Calculated properties

We ran PBEsol on Mn2OS in P21/m (-2.4% biaxial strain in the (100) plane) and found that its volume is 12.8 Å³ per atom.

We ran HSE06 on a two-dimensional crystal of Sb2Te3 and found that its electron affinity is 4.14 eV.